DFT results

r2SCAN+rVV10 gives GeH₄ on clean α-Al₂O₃(0001) (not dissociated, surface concentration 0.73E14 cm-2) a shortest H-Al bond length between adsorbate and surface of 1.90 Å and a maximum adsorption-induced Ge–H bond length change of 0.053 Å. r2SCAN+rVV10 predicts that SiH₄ on AlN(0001) with 0.75 F per top Al atom (not dissociated, surface concentration 1.00E14 cm-2) (remark: the slab has an unscreened polarization field; a bond of the surface opens) has a shortest H-Al bond length between adsorbate and surface of 1.75 Å and a maximum adsorption-induced Si–H bond length change of 0.062 Å.